{"compound": "In2Ga2AsBi3", "space_group": "Pmm2", "system": "on the lattice of In2Ga2AsSb3", "method": "rev-vdW-DF2", "DOS near EF (about ±0.2 eV) [states/eV per atom]": 0.100}
{"compound": "Ta₂NiIrPt₂Zn₂", "space_group": "No. 21", "system": "-1.6% (001) biaxial strain", "method": "DFT (PBEsol)", "volume [Å3/atom]": 14}
{"compound": "LaCoIn₅", "space_group": "No. 123", "method": "DFT (r2SCAN)", "volume [Å3/atom]": 23}
{"compound": "CuYGe", "space_group": "No. 186", "method": "hybrid DFT (HSE06)", "lowest zone-centre optic mode frequency (negative when imaginary) [cm-1]": 80.19}
{"compound": "Ta₃ZrC₄", "space_group": "No. 47", "method": "PET-MAD-S 1.6 (machine-learned potential)", "heat of formation [eV/atom]": -0.8}
{"compound": "Fr3Cs3H2Br4", "space_group": "C2/m", "method": "DFT (r2SCAN)", "electron band mass [m_0]": 0.47}
{"compound": "Ti₂MoSb", "space_group": "No. 123", "method": "MACE-MPA-0 (machine-learned potential)", "volume [Å3/atom]": 17}
{"compound": "Rb₂VMnF₆", "space_group": "No. 225", "method": "LAK", "heat of formation [eV/atom]": -3.2}
{"compound": "CaMg2P2", "space_group": "P-3m1", "system": "-3.6% uniaxial strain along [0001]", "method": "PBEsol+D3(BJ)", "volume [Å3/atom]": 20}
{"compound": "YAg₃Ge", "space_group": "No. 99", "method": "AM05", "DOS near EF (about ±0.2 eV) [states/eV per atom]": 0.536}
{"compound": "Ru₂PtPd", "space_group": "No. 123", "method": "hybrid DFT (HSE06)", "volume [Å3/atom]": 14}
{"compound": "Sn₂Pt₂S₆TeSe", "space_group": "No. 8", "method": "BEEF-vdW", "heat of formation [eV/atom]": -0.4}